LDA gives a freestanding sheet of CdI<sub>2</sub> (+2% in-plane biaxial strain) a hole effective mass (harmonic mean over directions) of 0.636 m0, a strain energy of 4.901 meV per atom and an average in-plane stress (tensile positive) of 0.742 N/m.

EAM (force field) predicts that TiMo<sub>7</sub> (space group No. 10) has an average volume per atom of 16 Å³ per atom.